Calculated properties

[r2SCAN+rVV10] Ca2Pd3Ag [R-3m], Y substituting for Ca, 25% Y: average DOS within approximately ±0.4 eV of the Fermi level = 0.396 states/eV per atom
[r2SCAN+D3(BJ)] Os3O6BrCl5 [Fmm2] (remark: doubtful: the average over energy may be far from the value at the Fermi level itself, and can even change the other way): average DOS within approximately ±0.4 eV of the Fermi level = 0.645 states/eV per atom
[r2SCAN] UFeAs₂ [P4/nmm, no. 129] (remark: doubtful: the run may have ended in a false, metastable or unconverged electronic or spin state): average DOS within approximately ±0.4 eV of the Fermi level = 0.973 states/eV per atom, spin polarisation in the vicinity of the Fermi level = 21.59 %, maximum site-projected spin moment = 0.991 μB
[PBEsol] PdSn₅ [Fmmm, no. 69]: average DOS within approximately ±0.4 eV of the Fermi level = 0.441 states/eV per atom
[r2SCAN+rVV10] IrRh4 [R-3m]: average DOS within approximately ±0.4 eV of the Fermi level = 1.224 states/eV per atom
[HSE06] CaMg₄Au₂ [P4₂/mnm, no. 136], neutral magnesium monovacancy (VMg), 28-atom cell: average DOS within approximately ±0.4 eV of the Fermi level = 0.349 states/eV per atom
[r2SCAN+D3(BJ)] Pt₃S₂Se₂Te₂ [P3m1, no. 156], nitrogen dopant on a sulfur site (NS) (site 2 of 2), 1 in 8: average DOS within approximately ±0.4 eV of the Fermi level = 0.244 states/eV per atom
[r2SCAN+SOC] Ti₆ZnGa [Pm-3, no. 200]: average DOS within approximately ±0.4 eV of the Fermi level = 1.070 states/eV per atom
[r2SCAN+rVV10] Sr₅Ga₂Bi [I4/mcm, no. 140]: average DOS within approximately ±0.4 eV of the Fermi level = 0.796 states/eV per atom
[AM05+SOC] L12 UAl₃, indium dopant on an aluminum site (InAl), 1 in 24 (remark: not the ground state): average DOS within approximately ±0.4 eV of the Fermi level = 1.542 states/eV per atom, total spin magnetic moment of the cell = 14.53 μB, maximum site-projected spin moment = 1.532 μB, magnitude of the largest atomic orbital magnetic moment = 1.706 μB
[mBEEF] Ti₃Te₂ [I4/mmm, no. 139], neutral titanium monovacancy (VTi) (10-fold site), 45-atom cell: average DOS within approximately ±0.4 eV of the Fermi level = 0.758 states/eV per atom
[PBEsol] YSc₂RhAl₃Si₂ [Amm2, no. 38], neutral aluminum antisite on the yttrium site (AlY), 36-atom cell: average DOS within approximately ±0.4 eV of the Fermi level = 0.347 states/eV per atom
[r2SCAN] Ni₄AlGe [Pmc2₁, no. 26]: average DOS within approximately ±0.4 eV of the Fermi level = 0.510 states/eV per atom
[BEEF-vdW] Ag3Cu2NiSn2 [P-4m2], Au substituting for Ni, 1 in 4: average DOS within approximately ±0.4 eV of the Fermi level = 0.335 states/eV per atom
[LAK] Ti8Ga4CN3 [P-3m1], Al substituting for Ga (site 1 of 2), 25% Al: average DOS within approximately ±0.4 eV of the Fermi level = 0.394 states/eV per atom
[r2SCAN] ordered Zr₀.₅Ti₀.₅Pd₇ [P4/mmm, no. 123], neutral palladium monovacancy (VPd) (site 3 of 5), 32-atom cell: average DOS within approximately ±0.4 eV of the Fermi level = 0.896 states/eV per atom
[r2SCAN+rVV10] Co₇Pt [Fm-3m, no. 225], copper dopant on a platinum site (CuPt), 1 in 4: average DOS within approximately ±0.4 eV of the Fermi level = 0.864 states/eV per atom, spin polarisation in the vicinity of the Fermi level = -70.98 %, total spin magnetic moment of the cell = 53.67 μB, maximum site-projected spin moment = 1.972 μB
[rVV10] Ta₂W₂SSe₇ [Pm, no. 6]: average DOS within approximately ±0.4 eV of the Fermi level = 0.514 states/eV per atom
[HSE06] ordered LaTe₀.₇₅S₀.₂₅ [R-3m, no. 166], neutral tellurium monovacancy (VTe) (site 2 of 2), 32-atom cell: average DOS within approximately ±0.4 eV of the Fermi level = 0.479 states/eV per atom
[r2SCAN+SOC] Ti3CuGa3 [C2/m], neutral Ti-on-Ga antisite (next to 1 Cu, 3 Ga and 7 Ti), 42-atom cell: average DOS within approximately ±0.4 eV of the Fermi level = 0.691 states/eV per atom
[r2SCAN] FePd2Ni5 [Pbam], neutral Ni-on-Fe antisite, 32-atom cell: average DOS within approximately ±0.4 eV of the Fermi level = 0.950 states/eV per atom, spin polarisation in the vicinity of the Fermi level = -70.65 %, total spin magnetic moment of the cell = 28.93 μB, maximum site-projected spin moment = 3.318 μB
[PBEsol] Zn₂In₃ [P6₃/mmc, no. 194]: average DOS within approximately ±0.4 eV of the Fermi level = 0.368 states/eV per atom
[SCAN+rVV10] Ca2Pt3PdSi4 [C222]: average DOS within approximately ±0.4 eV of the Fermi level = 0.389 states/eV per atom
[AM05] Cu3Au-type MnNi₃, tungsten dopant on a manganese site (WMn), 1 in 8: average DOS within approximately ±0.4 eV of the Fermi level = 1.049 states/eV per atom, spin polarisation in the vicinity of the Fermi level = 19.41 %, total spin magnetic moment of the cell = 30.66 μB, maximum site-projected spin moment = 3.152 μB